Computed values

Calculations on tetragonal Pb2Cd3SeTe4 (space group I4mm) with PBEsol yield a cell volume per atom of 28.8 Å3/atom.
With r2SCAN, we obtain for hexagonal Ta5Sb (space group P-62m) a cell volume per atom of 18.7 Å3/atom.
Calculations on orthorhombic YScGaN3 (space group Imm2) with r²SCAN+rVV10 yield a cell volume per atom of 11.9 Å3/atom.
Calculations on hexagonal Co6BGa2 (space group P-62m) with PET-OMat-S (machine-learned potential) yield a cell volume per atom of 11.0 Å3/atom.
Calculations on tetragonal Ti2Ag3 (space group I4/mmm) with r2SCAN yield a cell volume per atom of 17.2 Å3/atom.
Calculations on tetragonal Ti4TaC5 (space group I4/m) (at 5 GPa) with r²SCAN+SOC yield a cell volume per atom of 10.2 Å3/atom.
With TM, we obtain for tetragonal Co2Al3 (space group I4/mmm) a cell volume per atom of 12.0 Å3/atom.
With PBEsol, we obtain for orthorhombic CuZn2AlTe4 (space group Aem2) a cell volume per atom of 27.4 Å3/atom.
With HSE06, we obtain for trigonal Al6AsN5 (space group P31m) a cell volume per atom of 11.9 Å3/atom.
With r²SCAN+rVV10, we obtain for cubic TiRuFeGe (space group F-43m) a cell volume per atom of 12.8 Å3/atom.
Calculations on monoclinic TaMo3Se6Te2 (space group Cm) (-2% uniaxial strain along [100]) with rVV10 yield a cell volume per atom of 22.7 Å3/atom.
With MACE-MPA-0 (machine-learned potential), we obtain for tetragonal Sr2Cu2HgO2Se2 (space group I4/mmm) a cell volume per atom of 19.2 Å3/atom.